DFT results

Crystal	System	Theory	Remark	Result
monoclinic hafnium(IV) oxide	substitutional La on the Hf site (LaHf)	DFT-HSE06	less sure for a partly filled d or f shell; the host's gap may be too narrow; not checked against measurements	(-/+) defect level above the top of the valence band 0.89 eV; (-/+) defect level below the bottom of the conduction band 4.79 eV
low-density amorphous InGaZnO4 (5.53 g/cm³)	O atom (bonded to 1 Ga and 2 Zn at 1.84 to 1.96 Å), quenched structure 7, no defects	DFT-r2SCAN	such values missed their lab check; a learned potential made the glass	nuclear quadrupole coupling constant C_Q of ¹⁷O 4.61 MHz; η (EFG) 0.18
capture of a free electron by vapor-phase CF3OCHF2 with dissociation to CHF2O⁻ + CF3	parent molecule: difluoromethyl trifluoromethyl ether	r2SCAN-D4//ωB97X-D3(BJ)	not checked against measurements	E_th (thermochemical, 0 K) 0.48 eV
adsorbate-free β-Si3N4(0001)	Si atom (in ClH2Si; bonded to 2 H and Cl, and to N of the surface) of reacted SiH2Cl2 (split into ClH2Si (on N and Si) and Cl (on Si)), coverage = 0.67/nm2	HSE06 ΔSCF on r2SCAN+rVV10 geometries	not checked against measurements; the surface is metastable, as it has a lower form; other products may be lower	Si 2p3/2 BE shift relative to gas-phase SiH2Cl2 (Si bonded to 2 H and 2 Cl) -1.05 eV